Calculated properties

Ca2Pd9As3 (space group C2/c); r²SCAN; calculated bandgap energy 0.0 eV
C15H15NO4S (space group P-1); HSE; calculated bandgap energy 3.9 eV